| Formula | Symmetry | System | Theory | Strain normal to the (0001) plane [%] |
|---|---|---|---|---|
| Lu | P63/mmc | +1% biaxial strain in the (0001) plane | PBEsol | -0.467 |
| rhombohedral TiSiC₂ | No. 160 | biaxial ε∥ = -1%, (0001) plane | PBEsol | 0.551 |
| ScAgSe2 | P-3m1 | +0.75% biaxial strain in the (0001) plane | PBEsol | -0.680 |
| ZnGeN2 | R-3m | +0.5% biaxial strain in the (0001) plane | PBEsol | -0.224 |
| trigonal CaCd₂P₂ | No. 164 | biaxial ε∥ = +2.4%, (0001) plane | PBEsol | -1.640 |
| rhombohedral Al4C3 | R-3m | +1% biaxial strain in the (0001) plane | PBEsol | -0.292 |
| 2H-SnS2 | P-3m1 | +0.5% biaxial strain in the (0001) plane | PBE+D3(BJ) | -0.405 |
| rhombohedral AlBAs₂ | No. 160 | biaxial ε∥ = +0.8%, (0001) plane | PBEsol | -0.310 |
| ScAuGe | P63mc | -0.5% biaxial strain in the (0001) plane | PBEsol | 0.392 |
| MgZnO2 | P3m1 | +1.5% biaxial strain in the (0001) plane | PBEsol | -1.987 |
| AlB2-type yttrium diboride | - | biaxial ε∥ = -1.2%, (0001) plane | PBEsol | 0.582 |
| L11 PtCu | No. 166 | biaxial ε∥ = +2%, (0001) plane | PBEsol | -1.656 |